Simulation summary

Within MACE-MPA-0 (machine-learned potential), RuAl2 (Fddd) (+1% biaxial strain in the (100) plane) is found to have a minimum optical phonon frequency ω_min at the Γ point (imaginary modes negative) of 122.3 cm^-1. BaSrPd2Zn2 (P-3m1) was studied in PBEsol, where its minimum optical phonon frequency ω_min at the Γ point (imaginary modes negative) equals 63.62 cm^-1, its e-ph resistivity at 300 K (I ∥ ab) equals 11.91 μΩ-cm, its e-ph resistivity at 300 K (I ∥ c) equals 54.94 μΩ-cm, its electron-phonon coupling constant λ equals 0.262 and its electronic mean free path at T = 300 K equals 12.33 nm. Within HSE06, the Ru-Ni-Al compound RuNi2Al3 (P-3m1, no. 164) is found to have a minimum optical phonon frequency ω_min at the Γ point (imaginary modes negative) of 152.0 cm^-1. Within PBEsol, the Mn-Ti-Nb-Au compound MnTiNbAu (P4mm, no. 99) is found to have a minimum optical phonon frequency ω_min at the Γ point (imaginary modes negative) of 117.0 cm^-1. In3NO3 (R-3m, no. 166) was studied in r²SCAN, where its minimum optical phonon frequency ω_min at the Γ point (imaginary modes negative) equals 74.71 cm^-1, its average κL at 300 K equals 19.79 W/(m K), its basal-plane (⊥ c) lattice thermal conductivity at T = 300 K equals 18.99 W/(m K), its c-axis component of the lattice thermal conductivity tensor at 300 K equals 21.40 W/(m K) and its isotopically pure lattice thermal conductivity κ_pure at 300 K, averaged over x, y and z equals 19.82 W/(m K). SnZrS2Te2 (P3m1, no. 156) was studied in HSE06+D3(BJ), where its minimum optical phonon frequency ω_min at the Γ point (imaginary modes negative) equals 30.84 cm^-1. Within HSE06, HgAl2Se4 (mercury aluminum selenide) (P-42m, no. 111) is found to have a minimum optical phonon frequency ω_min at the Γ point (imaginary modes negative) of 49.27 cm^-1. chalcopyrite AISe (I-42d, no. 122) (uniaxially strained by -1.5% along [110]) was studied in HSE06, where its minimum optical phonon frequency ω_min at the Γ point (imaginary modes negative) equals 30.44 cm^-1.